Computed values

* B2PAs (R3m): GW (G0W0@PBEsol) theoretical minimum direct band gap 3.625 eV
* MgZrO3 (Amm2): TASK theoretical minimum direct band gap 4.969 eV
* β-acetonitrile (C2H3N): evGW0@PBEsol theoretical minimum direct band gap 11.20 eV
* RbK2Cu3P2 (R-3m), uniaxial strain ε = +0.75% along [11-20]: LDA theoretical minimum direct band gap 1.267 eV
* Ac2Sc4O8IBr (I4/mmm): GGA-PBEsol theoretical minimum direct band gap 1.722 eV
* CaZnAsI (R-3m), +5.4% shear strain between [1-100] and [0001]: HSE06+D3(BJ) theoretical minimum direct band gap 1.537 eV
* AcCd2BiO6 (R3): MGGAC theoretical minimum direct band gap 1.845 eV
* HI3 (P2_1/m), at 3 GPa: sX-LDA theoretical minimum direct band gap 0.770 eV
* AgInGeS4 (I-4): B1WC theoretical minimum direct band gap 2.799 eV
* Al2STe2 (C2/m): HSE06+D3(BJ) theoretical minimum direct band gap 2.668 eV
* rhombohedral BiAlO3 (R3c), +2.4% uniaxial strain along [11-20]: MS2 theoretical minimum direct band gap 2.961 eV
* Zr27O49 (P3m1), biaxially strained by +0.8% in the (11-20) plane: HSE theoretical minimum direct band gap 0.756 eV